First-principles data

Calculations on tetragonal BaSrIr₂N₂ in #115 with r²SCAN yield an average volume per atom of 19.6 Å³ per atom. Calculations on SiCl4 in P21/c with r2SCAN+rVV10 yield an average volume per atom of 27.4 Å³ per atom. Calculations on monoclinic CaYAgTe₃ in #12 with r2SCAN+rVV10 yield an average volume per atom of 29.9 Å³ per atom. Calculations on tetragonal La₂PdAl₇ in #109 with r²SCAN yield an average volume per atom of 20.7 Å³ per atom.